First-principles data

MgGeN2 (100) on top of RbLaO2 (0001) by r²SCAN+rVV10 -> interface separation energy 0.300 J m⁻², shortest nearest-neighbor distance across the interface 3.15 angstrom, interface dipole barrier 2.06 eV